{"compound": "CoBrCl", "system": "sheet, +0.5% biaxial strain in its plane", "method": "MACE-MPA-0 (machine-learned potential)", "energy relative to the unstrained cell [meV/atom]": 0.338, "mean in-plane stress, positive in tension [N/m]": 0.281}
{"compound": "Al3 In1 O6", "space_group": "Cm", "method": "LDA", "remark": "doubtful: it includes the strain energy of another functional's geometry", "formation energy [eV/atom]": -2.7}